Computed values

Compound, Symmetry, Case, Method, Remark, Work function [eV], experiment
(010) Ga5Co2Ba surface, Immm, d_slab = 6.9 Å, r²SCAN, -, 3.93, -
(10-10) Sn2Hf6Ge surface, P-62m, d_slab = 6.5 Å, HSE06, -, 4.13, -
(110) AlIrTcTa surface, F-43m, d_slab = 10.9 Å, HSE12s, -, 4.65, -
Sn6Fe4Y, -, "thin (001)-oriented layer, around 9 Å in thickness, indices relative to the ordered structure's axes, outermost Sn exchanged for Si", HISS, doubtful, 5.06, -
La2Cu2O5, C2/m, "(100) surface, 12.2 Å film", OFR2, doubtful, 4.26, -
(11-20) NiSiP2 surface, P3m1, d_slab = 6.9 Å, TASK, -, 5.32, -
(11-20) V surface, Im-3m, d_slab = 10.7 Å, HSE06, -, 4.97, V (Im-3m): work function 4.12 eV (thermionic)
ScNiAl2, Cmcm, "(001) surface, 6.6 Å film", PBEsol, -, 4.00, -
HfSTe, P21/m, "free-standing 2D crystal, 2 ML", rev-vdW-DF2, -, 5.11, -
PdSn, -, "(110) film, about 10 Å thick, with Ge for the outermost Sn", HISS, -, 4.45, -
CaRh2GaSi, P4/nmm, "(100) surface, 4.1 Å film", r²SCAN, -, 3.90, -
(110) RhMo2V3 surface, P4/mmm, d_slab = 6.4 Å, r²SCAN, -, 4.71, -
ScZr8, I4/mmm, "(001) surface, 4.4 Å film", HSE06, -, 3.75, -
Ir2PdNi, R-3m, "(11-20) surface, 6.7 Å film", PBEsol, -, 4.95, -
(110) Ni2RuY3 surface, P4/mmm, d_slab = 9.4 Å, r²SCAN, -, 3.44, -
(110) Ru5TaSi4 surface, P4/mmm, d_slab = 8.2 Å, PBEsol, -, 4.83, -